* a-Hf2Si2O5N2, reaction Si-O + H2O → Si-OH + H-O of one molecule with one Si-O bond, at one 1.59 Å bond picked as typical, with the attacked Si bonded to 3 O and 1 N, and the leaving O to 2 Si at an angle of 171° to the bond: rev-vdW-DF2 on r2SCAN+rVV10 geometries (remark: the same calculation in r2SCAN+rVV10 missed its lab check on reaction energies; a learned potential made the glass; other bonds change too; the search is unsure in glasses with a metal; the attacked bond doesn't fully break) reaction energy ΔE referenced to the isolated molecule and the bare glass, negative if favorable 0.74 eV
* gas-phase dissociative ionization e⁻ + BiPh → Bi⁺ + Ph + 2 e⁻: r2SCAN-D4//ωB97X-D3(BJ) (remark: not checked against measurements; an atom's spin-orbit lowering may be too small) thermodynamic threshold energy at 0 K 9.62 eV
* Al(CH3)BrCl adsorbed on Al-terminated γ-TiAl(110): r2SCAN+rVV10//rev-vdW-DF2 (remark: the same calculation in rev-vdW-DF2 missed its lab check on binding energies; the slab's lower magnetic state isn't used) adsorption free energy in the harmonic approximation at 200 °C and 10 Pa -0.55 eV, adsorption free energy in the harmonic approximation at 300 °C and 10 Pa -0.28 eV, adsorption free energy in the harmonic approximation at 400 °C and 10 Pa -0.02 eV
* Cl on O's site in amorphous InGaZnO4 (cooled at 3 K/ps), at an O site originally bonded to Zn at 1.98 Å, In at 2.15 Å, In at 2.17 Å, In at 2.19 Å, Fermi level at the conduction band minimum, against ½Cl2 and ½O2: HSE06 (remark: a learned potential made the glass; not checked against measurements; one site in one model) ΔE_f (charge +1) 2.05 eV
* F⁻-induced Si–H bond scission in the SiGeSn model cluster Si(SiH3)(SnH3)(OH)–H in water, 3 further explicit waters, etchant at 1 mol/L: PBE0-D3(BJ)/SMD//B3LYP-D4 (remark: this method missed its lab check) Gibbs free energy of association of the separated reactants into the reactant complex at 25 °C 17.4 kJ/mol, Gibbs free energy of the product complex relative to the separated reactants at 25 °C -33.0 kJ/mol
* gaseous SbMe2(NCO), name: (isocyanato)dimethylantimony: binary-encounter-Bethe (BEB) theory on Hartree-Fock orbitals with an ωB97M-V threshold (remark: not checked against measurements) ionization rate constant K_iz for Maxwellian electrons at T_e = 2 eV 3.9e-16 m³/s, ionization rate constant K_iz for Maxwellian electrons at T_e = 3 eV 2.9e-15 m³/s, ionization rate constant K_iz for Maxwellian electrons at T_e = 5 eV 1.8e-14 m³/s, ionization rate constant K_iz for Maxwellian electrons at T_e = 10 eV 9.3e-14 m³/s
* potassium–gallium neutral-atom pair in isolation, lowest electronic state found, positive if the Ga end is positive: scalar-relativistic r2SCAN dipole moment at a separation of 0.5 Å -2.86 D, dipole moment at a separation of 0.6 Å -3.39 D, dipole moment at a separation of 0.7 Å -4.14 D, dipole moment at a separation of 0.8 Å -4.67 D, dipole moment at a separation of 0.9 Å -5.21 D, dipole moment at a separation of 1 Å -5.71 D
* Ta at the Σ9 (114)[1-10] symmetric tilt grain boundary in bcc Mo, one solute atom per 0.84 nm²: PBEsol (remark: only its sign in r2SCAN was checked against measurements) Rice-Wang embrittlement energy per solute atom, signed negative for embrittlers and positive for cohesion enhancers, solute not redistributed after cleavage 0.48 eV
* θ-CuAl2 grain boundary (asymmetric, 78°, planes (-7 -4 5)/(-8 -1 -5)): r2SCAN site-to-nucleus distance of the largest interstitial site 2.25 Å
* the aqueous cleavage of the Si-N bond of SiF3-NHSi(OH)3 (a cluster model of silicon nitride) by HF with H3O⁺, 3 further explicit waters, etchant at 1 mol/L, its parts already together, associative path: r2SCAN-D4/SMD//B3LYP-D4 (remark: this method missed its lab check; the change with temperature is unreliable; ωB97M-V's Si-N barriers are far below those from measured etch rates) log10 of the per-bond transition state theory rate in s⁻¹ at 80 °C with 1 M preformed etchant complex 6.2
* GaAs [F-43m], recoiling As atom, bonded to 4 Ga, 144-atom cell at 0 K, kicked along [0.17 -1 0.01], 48° from pointing at a bonded neighbour, on a line that passes 1.6 Å from the Ga atom 4.4 Å ahead: r2SCAN molecular dynamics largest single-atom E_kin excluding the struck atom, following a recoil of 6.91 eV 1.3 eV, largest single-atom E_kin excluding the struck atom, following a recoil of 9.95 eV 1.5 eV, largest single-atom E_kin excluding the struck atom, following a recoil of 11.9 eV 1.7 eV, largest single-atom E_kin excluding the struck atom, following a recoil of 14.3 eV 1.9 eV, largest single-atom E_kin excluding the struck atom, following a recoil of 15.7 eV 1.4 eV, largest single-atom E_kin excluding the struck atom, following a recoil of 17.2 eV 1.5 eV
* freestanding (011)-oriented monoclinic HfO2 (P21/c) thin film with a thickness of 5 cation layers, bare: r2SCAN+rVV10 (remark: the same calculation in HSE06 missed its lab check; the k-mesh can miss a band edge) depth of the bulk valence band maximum below the higher of the two surface vacuum levels 7.01 eV, IP (bulk VBM, lower-vacuum-level side) 6.43 eV
* Mg-doped monoclinic Hf0.5Zr0.5O2 (P21/c) with Mg on 6.25% of cation sites and charge-compensating vacancies on 3.12% of O sites, clamped to the polar phase's (111) plane at +2% biaxial strain, in its own lowest orientation, one quasi-random Hf15Zr15Mg2O62 cell: r2SCAN+rVV10 (remark: not checked against measurements) minimum pseudocubic lattice parameter 4.964 Å, median of the three pseudocubic lattice parameters 5.129 Å, longest pseudocubic axis 5.292 Å
* gas-phase reaction BCpMe2 → BMe2 + Cp: r2SCAN-D4//PBE0-D3(BJ) (remark: not checked against measurements) BDE_298 333.5 kJ/mol
* gas-phase dissociative ionization e⁻ + Al(nPr)Cl → AlCl + nPr⁺ (rearranged) + 2 e⁻: B2GP-PLYP-D3(BJ)//ωB97X-D3(BJ) (remark: not checked against measurements) thermodynamic threshold energy at 0 K 8.47 eV
* a-SiO2, reaction Si-O + H2 → Si-H + H-O of one molecule with one Si-O bond, lowest found in a search over such bonds: r2SCAN+rVV10 (remark: barely checked against measurements; a learned potential made the glass; probably about 0.2 eV too low, to judge by coupled cluster on molecules) E_TS (vs. free gas + empty glass) 1.96 eV
* beryllium–tin neutral-atom pair in isolation, lowest electronic state found, head-on collision, by centre-of-mass energy: scalar-relativistic CCSD(T) (remark: not checked against measurements) minimum interatomic separation R_min in a collision at 1000 eV 0.3686 Å, minimum interatomic separation R_min in a collision at 3000 eV 0.230 Å
* oxygen vacancy (V_O) close to the interface between amorphous SiO2 and amorphous InGaZnO4, 3.1 Å into the amorphous InGaZnO4 from interface 2, total charge 0, reaction: the O vacancy + H2 → 2 H on its cations: r2SCAN+rVV10 (remark: one path at one site in one model; an end point may not be fully relaxed; the path dips below its end; not checked against measurements) energy of the final state with respect to the neutral site plus free H2 0.17 eV
* amorphous In-Zn oxide (In:Zn = 1:5), O atom (bonded to 1 In and 3 Zn; 2.51 Å from the defect) at interstitial H (charge -1; as H on metal; nearest metals Zn at 1.7 Å, Zn at 1.9 Å, In at 2.5 Å, Zn at 2.6 Å and Zn at 2.7 Å): LAK on r2SCAN geometries (remark: such values missed their lab check; a learned potential made the glass; usually not the lowest form at this charge) ¹⁷O quadrupole coupling C_Q (eQV_zz/h) -2.25 MHz
* SiO2 on GaN(1-100), N atom (bonded to 1 H at 1.02 Å and 3 Ga at 1.95 to 1.96 Å; 0.7 Å into the GaN from the interface) in a stack: HSE06 ΔSCF (remark: atoms' shifts narrowly missed their lab check; one small model of the interface) core-level shift (CLS) of N 1s from its mean binding energy at interior sites of the GaN 1.04 eV
* Ir(111), with a quarter layer of O in fcc hollows (2×2), etch step HF(g) → F (on 1 Ir) + H (on 1 O) (HF splitting its H-F bond, starting over Ir and O), 1.02 nm² cell: r2SCAN+rVV10 difference in zero-point energy between the transition state and the adsorbed state (TS minus adsorbed) -0.06 eV, zero-point correction to the apparent activation barrier, measured from the separated reactants 0.00 eV, ΔZPE_ads (before reaction) 0.06 eV, zero-point energy correction to the reaction energy, from separated reactants to product 0.11 eV
* single F atom inserted into amorphous MoN, in one cell, at the highest saddle of the easiest endless path, with nearby atoms Mo 2.06, Mo 2.07, Mo 2.14, N 2.21, N 2.23, N 2.33, Mo 2.51 Å away, without zero-point energy: r2SCAN (remark: not checked against measurements; for H in metallic glasses such barriers are mostly above the measured ones; a learned potential made the glass) activation energy for permeation per atom relative to F2 gas -0.50 eV
* amorphous Ga-Zn oxide (Ga:Zn = 5:1), O atom (bonded to 3 Ga at 1.88 to 1.99 Å), defect-free, quenched sample 2: HSE06 on r2SCAN geometries (remark: such values missed their lab check; a learned potential made the glass) ¹⁷O quadrupole coupling C_Q (eQV_zz/h) 4.93 MHz
* gas-phase DEA channel SnH2(OH2) + e⁻ → SnH(OH2)⁻ (as loosely bound fragments) + H: PBE0-D3(BJ)//ωB97X-D3(BJ) (remark: not checked against measurements) thermodynamic threshold energy at 0 K 1.38 eV
* amorphous In-Zn oxide (In:Zn = 1:1), O atom (bonded to 1 In and 3 Zn; 3.46 Å from the defect) at an O vacancy (charge +2; the missing O was bonded to 3 In and 1 Zn; nearest metals Zn at 2.1 Å, In at 2.4 Å, In at 2.6 Å, In at 2.7 Å and Zn at 2.8 Å): LAK on r2SCAN geometries (remark: such values missed their lab check; a learned potential made the glass) ¹⁷O quadrupole coupling C_Q (eQV_zz/h) -1.49 MHz
* bare Ru(0001), reaction RuCpEt(CO)2 → C9H9O2Ru* + H* (by C-H scission; RuCpEt(CO)2 = dicarbonyl(cyclopentadienyl)(ethyl)ruthenium), 1.01 nm² cell: RPBE//r2SCAN+rVV10 (remark: not checked against measurements) ΔE, separated reactants → adsorbed products -0.40 eV
* the reaction Cu(Me-amd)* → Cu(CH3NC(CH3)NCH2)* + H* on Cu(111), Me-amd: N,N'-dimethylacetamidinate: r2SCAN+rVV10//rev-vdW-DF2 (remark: the same calculation in rev-vdW-DF2 missed its lab check) transition-state energy relative to the adsorbed reactant 1.03 eV, transition-state energy relative to the gas-phase reactant -2.59 eV
* wurtzite GaN doped with 8.33% B on the cation sites, stress-free, one quasi-random Ga44B4N48 cell, uniform polarization reversal through the layered hexagonal structure: r2SCAN spontaneous polarisation along c, taken as half the switched charge 137.6 μC cm⁻²
* Al3V(103) slab [I4/mmm], outer planes as cut: Al/Al/V/Al at depths of 0.0/0.6/1.1/1.7 Å, axes: 3.8 × 3.8 × 8.3 Å: r2SCAN+rVV10//rev-vdW-DF2 (remark: not checked against measurements) specific surface energy (at mid-range chemical potentials) 2.23 J m⁻²
* antipolar orthorhombic (Pbca) ZrO2 with Ga on 6.25% of the cation sites and compensating vacancies on 1.56% of the O sites, stress-free, one quasi-random Zr30Ga2O63 cell: r2SCAN (remark: not checked against measurements) energy relative to the polar orthorhombic Pca2_1 phase 9.0 meV per formula unit
* Ni2Si [Pnma], point defect P_Ni, the 4c Ni site whose nearest neighbor is Si at 2.29 Å: r2SCAN relaxation volume in a 192-site supercell 4.8 Å^3, shortest defect–Ni distance 2.34 Å, off-center displacement of the P defect atom 0.12 Å, QTAIM charge of the P defect atom -0.78 e
* wurtzite-type AlN with lithium substituted on 4.17% and hafnium on 8.33% of the cation sites, stress-free, one quasi-random Al42Hf4Li2N48 cell, single domain: LDA (remark: not checked against measurements) piezoelectric coefficient e33 1.99 C m⁻², piezoelectric coefficient e31 -0.70 C m⁻², piezoelectric coefficient e15 -0.34 C m⁻², clamped-film piezoelectric coefficient e31,f -1.52 C m⁻²